DFT results

With r2SCAN+rVV10, we obtain for Ba2PF (P3m1) an energy spacing of the two uppermost valence bands of 0.07 eV.
With r²SCAN, we obtain for Y6MgSi2S14 (P3) an energy spacing of the two uppermost valence bands of 0.00 eV.
Calculations on C₈H₆O₅Pb (P2₁/c) with r2SCAN+rVV10 yield an energy spacing of the two uppermost valence bands of 0.00 eV.
With r²SCAN, we obtain for BiHP₄O₁₂ (P-1) an energy spacing of the two uppermost valence bands of 0.01 eV.
With r2SCAN+rVV10, we obtain for LiCaBrCl2 (P21/m) an energy spacing of the two uppermost valence bands of 0.02 eV.
Calculations on Rb₂ZnI₄ (rubidium tetraiodozincate) (P2₁/m) with r2SCAN+rVV10 yield an energy spacing of the two uppermost valence bands of 0.03 eV.
Calculations on Ba3SrO4 (Cmmm) with r²SCAN yield an energy spacing of the two uppermost valence bands of 0.00 eV.
With r²SCAN, we obtain for LaCuOTe (P4/nmm) an energy spacing of the two uppermost valence bands of 0.00 eV.
With r2SCAN+rVV10, we obtain for Nb3TeICl6 (P3m1) an energy spacing of the two uppermost valence bands of 0.00 eV.
Calculations on C₁₂H₁₈N₂O₃S (P-1) with r2SCAN+rVV10 yield an energy spacing of the two uppermost valence bands of 0.00 eV.
With r²SCAN, we obtain for SnTlRh₃S₂ (R-3m) an energy spacing of the two uppermost valence bands of 0.00 eV.
Calculations on TiCaSi₂O₇ (C2) with r²SCAN yield an energy spacing of the two uppermost valence bands of 0.29 eV.